| Formula | Symmetry | Functional | Formation energy per atom [eV atom⁻¹] |
|---|---|---|---|
| trigonal SrNi5 | P-3 | r²SCAN | 0.04 |